Calculated properties

Compound & Case & Theory & Remark & Result \\
\hline
Al(C2H5)3 adsorbed on Al-terminated RuAl(100) precovered with 2.5 acac per nm² & 1.61 nm² cell, acac: acetylacetonate & r2SCAN+rVV10//rev-vdW-DF2 & the same calculation in rev-vdW-DF2 missed its lab check on clean surfaces & ΔE_ads (negative for stable adsorption) -1.46 eV \\
SF6 adsorption complex on clean Mo(110) & molecularly adsorbed at 0.89 per nm² & r2SCAN+rVV10 & this method missed its lab check; at best metastable, as a reacted form is lower in r2SCAN+rVV10 & binding energy to the surface (negative if bound) -0.28 eV \\
NH3 adsorbed on Rh(111) precovered with 1.9 (EtCp) per nm² & 1.57 nm² cell & rev-vdW-DF2 & this method missed its lab check on clean surfaces & ΔE_ads (negative for stable adsorption) -0.70 eV \\
SiH4 adsorbed on bare ZrN(100) & coverage 0.73 per nm², intact & RPBE & the same calculation in r2SCAN+rVV10 missed its lab check; the program warned about an electronic state & binding energy to the surface (negative if bound) -0.23 eV \\
octafluorocyclobutane adsorbed on hydroxylated monoclinic HfO2(-111), with 2.3 terminal OH and 2.3 bridging OH per nm² & coverage 0.76 per nm², intact & RPBE-D3//r2SCAN+rVV10 & not checked against measurements & binding energy to the surface (negative if bound) -0.20 eV \\
SF4 on hydroxylated α-Al2O3(0001) with 15.3 bridging OH per nm² & molecularly adsorbed at 0.73 per nm² & rev-vdW-DF2//r2SCAN+rVV10 & not checked against measurements & binding energy to the surface (negative if bound) -0.74 eV \\
Ti(OMe)4 adsorbed on α-cristobalite SiO2(101) with 4.9 single silanols per nm² & molecularly adsorbed at 0.61 per nm² & rev-vdW-DF2//r2SCAN+rVV10 & the same calculation in r2SCAN+rVV10 missed its lab check; counts from the monomer, though the vapour can be largely dimers & binding energy to the surface (negative if bound) -1.07 eV \\
Si2Cl6 adsorbed on a bare anatase TiO2(101) slab & molecularly adsorbed at 0.86 per nm² & r2SCAN+rVV10 & not checked against measurements; at best metastable, as a reacted form is lower in r2SCAN+rVV10 & binding energy to the surface (negative if bound) -0.85 eV \\
CH2CCH2 adsorbed on Si-terminated MnP-type RhSi(011) (axes b < a < c) & - & optB88-vdW//rev-vdW-DF2 & the same calculation in rev-vdW-DF2 missed its lab check & ΔE_ads (negative for stable adsorption) -1.79 eV; formation energy relative to CH4(g) and H2(g) 2.85 eV \\
SiH3F adsorbed on Ni-terminated δ-Ni2Si(100) (axes b < a < c) & - & rev-vdW-DF2 & this method missed its lab check & ΔE_ads (negative for stable adsorption) -1.80 eV; reaction energy to form it from the gases HF, SiH4 and H2 -2.90 eV \\
SiH2(NEt2)2 adsorbed on bare AlN(10-10) & coverage 0.59 per nm², intact & HSE06-D3//r2SCAN+rVV10 & not checked against measurements; partly dissociated, with a bond stretched by over 18% & binding energy to the surface (negative if bound) -4.94 eV \\
TiBr4 adsorbed on Si/Ti-terminated C54-TiSi2(131) (axes a < b < c) & - & r2SCAN+rVV10//rev-vdW-DF2 & the same calculation in rev-vdW-DF2 missed its lab check; some starts fell apart, so it may be short-lived & ΔE_ads (negative for stable adsorption) -3.77 eV; formation energy w.r.t. Ti(s) + HBr(g) + H2(g) -8.94 eV \\
CH3CH2CH3 on Si-terminated NbSi2(10-12) & - & r2SCAN+rVV10//rev-vdW-DF2 & the same calculation in rev-vdW-DF2 missed its lab check & ΔE_ads (negative for stable adsorption) -0.31 eV; formation energy relative to CH4(g) and H2(g) 1.20 eV \\
ZrCp(NMe2)3 adsorbed on Si(100)-(2×1), with one OH and one H on each dimer, and every OH on the same side of the row & coverage 0.85 per nm², intact & r2SCAN+rVV10 & not checked against measurements; at best metastable, as a reacted form is lower in r2SCAN+rVV10 & binding energy to the surface (negative if bound) -1.04 eV \\
octafluorocyclobutane adsorbed on β-Si3N4(0001) with 6.0 NH2 and 6.0 NH per nm² & molecularly adsorbed at 0.67 per nm² & HSE06-D3//r2SCAN+rVV10 & not checked against measurements & binding energy to the surface (negative if bound) -0.19 eV \\
SiH4 adsorbed on Ir(111)-(2×2)-O with 0.25 ML O in fcc hollows & molecularly adsorbed at 0.98 per nm² & r2SCAN+rVV10 & not checked against measurements; at best metastable, as a reacted form is lower in r2SCAN+rVV10 & binding energy to the surface (negative if bound) -0.31 eV \\
octafluorocyclobutane adsorbed on W(110), with half a layer of O in threefold hollows (2×1) & molecularly adsorbed at 0.88 per nm² & vdW-DF2 & not checked against measurements & binding energy to the surface (negative if bound) -0.37 eV \\
acetic acid adsorbed on diamond(100)-(2×1), with one H on each dimer atom & molecularly adsorbed at 0.99 per nm² & RPBE-D3//r2SCAN+rVV10 & not checked against measurements & binding energy to the surface (negative if bound) -0.27 eV \\
trimethyl(pyrrolidino)silane adsorbed on TiN(111), with a full layer of O in the places of the next N, and H on one O in three & molecularly adsorbed at 1.08 per nm² & rev-vdW-DF2 & not checked against measurements; an idealized termination; at best metastable, as a reacted form is lower in r2SCAN+rVV10 & binding energy to the surface (negative if bound) -0.64 eV \\
adsorbed N2O on the Si0.5Ge0.5(100)-2×1 surface with singly H-terminated dimers (one H per dimer atom) & molecularly adsorbed at 0.82 per nm² & r2SCAN+rVV10 & not checked against measurements; one random arrangement of the alloy; at best metastable, as a reacted form is lower in r2SCAN+rVV10 & binding energy to the surface (negative if bound) -0.19 eV \\
Al(EtCp)(CH3)2 adsorbed on Al/Ni-terminated NiAl(110) & - & optB88-vdW//rev-vdW-DF2 & the same calculation in rev-vdW-DF2 missed its lab check & ΔE_ads (negative for stable adsorption) -1.11 eV; formation energy w.r.t. Al(s) + CH4(g) + H2(g) 6.89 eV \\
Hf(NEtMe)4 adsorbed on a free monolayer of MoS2, with one top S in 16 missing & molecularly adsorbed at 0.72 per nm² & HSE06-D3//r2SCAN+rVV10 & not checked against measurements; the gap nearly closes, so it's sensitive to the cell and method & binding energy to the surface (negative if bound) -1.37 eV \\
MeOH adsorbed on fluorinated monoclinic ZrO2(-111), with 18.0 F per nm² & molecularly adsorbed at 0.75 per nm² & r2SCAN+rVV10 & not checked against measurements; the surface is metastable, as it has a lower form; a bond of the surface opens & binding energy to the surface (negative if bound) -1.28 eV \\
Al(CH3)BrCl adsorbed at the Al-terminated γ-TiAl(110) surface & - & rev-vdW-DF2 & this method missed its lab check & ΔE_ads (negative for stable adsorption) -1.76 eV; formation energy E_f with respect to solid aluminum and gaseous HBr, CH4, HCl and H2 -3.29 eV \\